{"compound": "bare (110) face of tungsten", "system": "reaction HfCl4 → HfCl3* + Cl* at a full inhibitor layer of methanesulfonic acid (bound by MeSO3H → CH3SO3* + ½ H2; 6.1 per nm²), surface cell area 1.48 nm², p = 10 Pa", "method": "transition-state theory on rev-vdW-DF2//r2SCAN+rVV10", "remark": "not checked against measurements; a product has no bond to the surface, and might desorb; an inhibitor lifts off the surface, over an unknown barrier; from a constrained structure, not a true saddle; includes a rearrangement of the surface; the inhibitors move aside, over an unknown barrier; with estimated vibrations", "decadic logarithm of the reverse reaction rate constant, k in s⁻¹, at 250 °C": 5.4}
{"compound": "bare (0001) face of ruthenium", "system": "reaction [C4H9O3P]H* + HfCp(NMe2)3 → [C4H9O3P]Hf(C5H5)(NMe2)2* + HNMe2 (HfCp(NMe2)3 = (cyclopentadienyl)tris(dimethylamido)hafnium) at a full inhibitor layer of butylphosphonic acid (bound by BuPO3H2 → PC4H10O3* + ½ H2; 5.7 per nm²), less one molecule per cell,, surface cell area 1.57 nm², p = 10 Pa", "method": "transition-state theory on rev-vdW-DF2//r2SCAN+rVV10", "remark": "not checked against measurements; a spectator ligand has slipped on or left its metal; an unconfirmed saddle; the reference layer relaxed to a lower form; with estimated vibrations", "decadic logarithm of the reverse reaction rate constant, k in s⁻¹, at 250 °C": 12.2}